DFT results

Calculations on the initial uptake of trimethylgallium after the inhibitor (dimethylamino)trimethylsilane (100 Pa; a layer with a one-molecule gap in each cell wherever it stays) on bare Mo(110) versus amorphous Al2O3 with 7.2 OH per nm² (precursor at 10 Pa) with transition-state theory on optB88-vdW//r²SCAN+rVV10 (no better than guessing on published processes) (remark: r2SCAN+rVV10 missed its lab check on sticking probabilities; first steps on ideal surfaces, not a film's selectivity; one patch of a glass that a learned potential made; the slab has a lower form; this approach missed its lab check on selectivity; uptake on Mo(110) may be too high) yield a log10 of the relative uptake rate on Mo(110) versus Al2O3 at 150 °C of 0.0.